Compound	Case	Method	Remark	Result
bare h-La2O3(0001)	surface O atom (bonded to 4 La; 0.8 Å below the adsorbate-free surface's top heavy atom) beside intact adsorbed HfCl4, coverage = 0.83/nm2	r2SCAN on r2SCAN+rVV10 geometries	a little less sure, as it converged slowly	Bader charge of O (with the core hole, counting its charge) -0.84 e
monolayer HfS2 on a polar monolayer of CuInP2Se6	√3×√3 on 1×1 cells, rotated by 30°, the polar layer strained to fit, the polar layer's dipole towards HfS2, which lies on its side with the Cu	optB86b-vdW	not checked against measurements; rough, as the gap is nearly or fully closed	electrostatic potential step (vacuum above minus below) 0.159 V